{"compound": "fluorinated monoclinic HfO2(001), with 7.6 bridging F per nm²", "system": "surface Hf atom (bonded to 5 O and 2 F, and to O of the adsorbate; 1.4 Å below the adsorbate-free surface's top heavy atom) beside reacted hexafluoroacetylacetone (enol) (split into C5HF6O2 (on Hf) and H (on O)), coverage 0.95 per nm²", "method": "HSE06 ΔSCF on r²SCAN+rVV10 geometries", "remark": "its lab check passed, but had no case like this; one of several forms of this termination; the surface is metastable, as it has a lower form; its calibration, in a metal, may not carry over; other products may be lower; less sure for a transition metal in a compound", "core-level Hf 4f7/2 binding energy (from the vacuum level of the adsorbate-free surface, calibrated to one measured line) [eV]": 23.41}
{"compound": "α-cristobalite SiO2(101) with 4.9 single silanols per nm²", "system": "C atom (in C9H17N2O3Ti; bonded to H, O and 2 C; one of 2 alike) of the adsorbed product of the step O-Ti(C5H5)(NMe2)2* + O3 → O-Ti(NMe2)2(C5H5O3)* (earlier: TiCp(NMe2)3 binds at O-H and loses NMe2 as HNMe2), coverage 0.61 per nm²", "method": "PBEsol ΔSCF on r²SCAN+rVV10 geometries", "remark": "its lab check passed, but had no case like this; the product may have lower forms", "core-level C 1s binding energy (from the vacuum level of the adsorbate-free surface, calibrated to one measured line) [eV]": 291.97}